Calculated properties

We ran DFT (r2SCAN) on Ti6Rh7Al16(100) surface in Fm-3m (terminated by half a plane of Rh, with Ti beneath) and found that its tensile surface stress averaged over directions is -1.0 N/m.
We ran DFT (r2SCAN) on ScTi2N3(001) surface in Immm (terminated by half a plane of ScN, with TiN beneath) and found that its tensile surface stress averaged over directions is 2.4 N/m.
We ran DFT (r2SCAN) on SmPd2Ge2(101) surface in I4/mmm (terminated by half a plane of Sm, with Pd beneath) and found that its tensile surface stress averaged over directions is 0.9 N/m.
We ran DFT (r2SCAN) on TiW(010) surface in P21/m (TiW-terminated, with TiW beneath) and found that its tensile surface stress averaged over directions is 2.1 N/m.